{"formula": "S substituting for Cu at the coincidence interface of Al-terminated θ-CuAl2(001) with Ti(0001)", "case": "solute coverage 1 atom per 1.08 nm², 3:15 coincidence cell, 15° rotation, Ti strained 0.1% and -3.6%", "xc": "r²SCAN", "remark": "not checked against measurements; an idealized interface, with no sites tried inside the Ti; the partner has distorted; the host has moments that may be an artifact; the interface was relaxed in a higher electronic state; the conductor would break within itself first", "free-surface segregation energy from a substitutional site in bulk CuAl2 (negative if bound) (solute on the Ti fracture surface) [eV]": -3.96}
{"formula": "Si substituting for Al at the coincidence interface of Al-terminated θ-CuAl2(001) with O-terminated α-quartz SiO2(0001)", "case": "area per solute 1.08 nm², supercell with 3:5 surface cells, rotation angle 15°, in-plane strains in SiO2 of 3.5% and -0.4%", "xc": "r²SCAN", "remark": "not checked against measurements; an idealized interface, with no sites tried inside the SiO2; the partner has distorted; the fracture surfaces are metastable; the conductor would break within itself first; the bare oxygen-rich face may have a lower form", "free surface segregation energy, bulk CuAl2 substitutional site → CuAl2 fracture surface (negative when surface-bound) [eV]": -0.28}
{"formula": "Cu substituting for Al at the coincidence interface of Al-terminated θ-CuAl2(001) with TiN(001)", "case": "one antisite atom per 0.72 nm², 1:4 coincidence of surface cells, 0° rotation, TiN strained by 0.3% and 0.3%", "xc": "r²SCAN", "remark": "not checked against measurements; an idealized interface, with no sites tried inside the TiN", "free-surface segregation energy from a substitutional site in bulk CuAl2 (negative if bound) (antisite atom on the TiN fracture surface) [eV]": 2.57}